Calculated properties

Within r2SCAN, an O atom (bonded to 3 Ga; 3.64 Å from the defect) at interstitial H (charge +1; as a hydroxyl; nearest metals Zn at 2.3 Å, Ga at 2.4 Å, Zn at 2.5 Å, Ga at 2.7 Å and Ga at 3.2 Å) in amorphous GaZnO_x (Ga/Zn = 2/1) (remark: such values missed their lab check; a learned potential made the glass; includes a lasting rearrangement of the glass) is found to have a ¹⁷O NMR quadrupolar coupling parameter C_Q of 5.20 MHz and a quadrupolar asymmetry of 0.60.
Within rev-vdW-DF2, an ordered monolayer of the thiol C11H24OS (R-SH → RS* + ½ H2, R = 11-hydroxyundecyl) on pristine Ir(111) (molecular coverage 3.93 nm⁻², 1 per periodic cell) (remark: this kind of calculation missed its lab check; such changes were mostly too negative) is found to have a Φ_coated − Φ_uncoated of -2.22 eV.
Cl hopping between interstitial positions in titanium aluminide (P4/mmm) (least favorable direction for diffusion, contained in the (001) plane) was studied in r2SCAN+rVV10 + harmonic transition-state theory on rescaled r2SCAN geometries and vibrations (remark: not checked against measurements; run without spin, though r2SCAN would give the crystal moments; most of the impurity would be trapped at vacancies, so a measured diffusivity would be lower), where its log₁₀ D (D in m²/s) at 100 °C equals -29.1, its log₁₀ D (D in m²/s) at 400 °C equals -18.8, its log₁₀ D (D in m²/s) at 800 °C equals -14.0, its diffusion activation energy Q (from the slope of the Arrhenius plot at 400 °C) equals 1.72 eV and its log₁₀[D₀/(m² s⁻¹)] at 400 °C equals -5.9.
(CH3)2NNH2* → N(CH3)2* + NH2* on CH2CHCH2-precovered Rh(111) (3.0 CH2CHCH2/nm²) (simulation cell of 1.01 nm² in the surface plane) was studied in RPBE//rev-vdW-DF2 (remark: any barrier to entering the layer is left out), where its ETS relative to the gas-phase reactant equals 1.44 eV.